- monoclinic GaAlO3(100) surface (space group C2/m), slab: large: r2SCAN E_ads(F) with this run's functional 2.47 eV